Computed values

Task: estimate the DFT-r2SCAN result for substitutional N on the C site in MgZr3C2 (space group P63/mmc) (1 in 12).
Answer: substitution energy -1.87 eV

Q: What does DFT-r2SCAN give for substitutional Ta on the Zr site (site 1 of 2) in HfZrMoN3 (space group P-6m2) (1 in 8)?
A: The substitution energy is 1.05 eV.

Task: estimate the DFT-HSE06 result for Sn substituting for Hf (next to 2 S and 4 Se) in a sheet of Hf2Zr3S7Se3 (1 in 4).
Answer: substitution energy 4.10 eV

Q: What does r²SCAN+D3(BJ)-ATM give for substitutional Bi on the P site in BeGePAs (space group I212121) (1 in 16)?
A: The substitution energy is 1.66 eV.

Task: estimate the DFT-HSE06 result for substitutional Zn on the Ir site in D019 WIr3 (space group P63/mmc) (1 in 18).
Answer: substitution energy 0.95 eV

Q: What does DFT-PBEsol give for substitutional Cl on the S site (site 3 of 3) in Ba6PtS5 (space group C2/m) (1 in 15)?
A: The substitution energy is 0.13 eV.

Task: estimate the DFT (LDA) result for Sn substituting for Al (site 3 of 4) in ScHf3Al8 (space group P3m1) (1 in 24) (remark: doubtful: it includes the strain energy of another functional's geometry).
Answer: substitution energy 0.78 eV

Q: What does WC give for substitutional Si on the As site (site 3 of 4) in ordered AlAs0.75Sb0.25 (space group Cm) (1 in 12) (remark: doubtful: it includes the strain energy of another functional's geometry)?
A: The substitution energy is 1.72 eV.